| compound | system | theory | remark | result |
|---|---|---|---|---|
| slab model of the tetragonal ZrO2 (110) surface (P42/nmc, free-standing, 2 cation layers) | lattice allowed to relax in the film plane, symmetry kept fixed, areas evaluated as cut, nothing adsorbed, axes of the 3.6 × 3.6 × 5.2 Å cell | one-shot HSE06 on r2SCAN+rVV10 orbitals and geometries | not checked against measurements; the film left that phase as it relaxed, and what it became depends on the search | excess energy per surface area (mean of both faces, relative to the crystal) 2.233 J/m²; energy relative to the bulk monoclinic (P21/c) phase 1940.2 meV per cation |
| slab model of the orthorhombic Pca21 Hf0.5Zr0.5O2 (001) surface (free-standing, 2 cation layers) | clean slab, polar axis along c, alternating Hf/Zr layers, in-plane lattice constants optimized, areas and face polarity labels taken from the as-cut slab | HSE06 on r2SCAN+rVV10 geometries | not checked against measurements; the film left that phase as it relaxed, and what it became depends on the search | excess energy per surface area (mean of both faces, relative to the crystal) 0.637 J/m²; energy relative to the bulk monoclinic (P21/c) phase 593.1 meV per cation; vacuum level at the polarization's positive face minus that at its negative face 0.00 eV |
| slab model of the orthorhombic Pca21 HfO2 (111) surface (free-standing, 5 cation layers) | c as the polar axis, uptake of 1 HCl per surface in a 45 Å² cell | PBEsol on r2SCAN+rVV10 geometries | not checked against measurements; includes the effect of the field from its faces' net charge | excess energy per surface area (mean of both faces, relative to the crystal and free HCl at 0 K) 0.787 J/m²; energy relative to the bulk monoclinic (P21/c) phase and free HCl at 0 K 280.7 meV per cation; energy change from the bare film (per HCl taken up, negative if favorable) -1.779 eV |